Calculated properties

Q: What does SevenNet-l3i5+D3(BJ) (machine-learned potential) give for orthorhombic ZnBe<sub>2</sub>F<sub>6</sub> (C222) (remark: doubtful: the cell and its end members may not have kept one structure)?
A: The BeF<sub>2</sub>–ZnF<sub>2</sub> mixing energy (P6222 endmembers as reference) is -5.364 meV per atom.